Simulation summary

Compound	Case	Theory	Remark	Result
amorphous SiO2 with 4.1 OH groups/nm²	surface O atom (bonded to H, and to F of the adsorbate; accepting an H bond from O, donating an H bond to O; 0.8 Å below the adsorbate-free surface's top heavy atom) beside reacted F2 (split into F (on Si) and FHO (with OH from the slab, with no bond to the surface)), adsorption density 0.69 nm⁻²	r²SCAN+rVV10	one small patch, and a learned potential made the glass; the surface is metastable, as it has a lower form; other products may be lower	O–H bond length 0.98 Å; length of the O-F bond to the adsorbed species 1.43 Å; H···O distance of the donated hydrogen bond 1.98 Å; accepted H-bond length (H···acceptor, O donor) 2.05 Å
hydroxylated α-Al2O3 (0001) facet with bridge-bonded OH at a surface concentration of 15.3/nm²	surface O atom (bonded to H and 2 Al, and to Zr of the adsorbate; 0.1 Å above the adsorbate-free surface's top heavy atom) beside the adsorbed product of the step O-H* + O-ZrCl3* → (O)2ZrCl2* + HCl (earlier: ZrCl4 binds at O-H and loses Cl as HCl), adsorption density 0.73 nm⁻²	r²SCAN+rVV10	the product may have lower forms	O–H bond length 0.97 Å; shortest O–Al bond 1.86 Å; length of the longest oxygen–aluminum bond 2.10 Å; length of the O-Zr bond to the adsorbed species 2.42 Å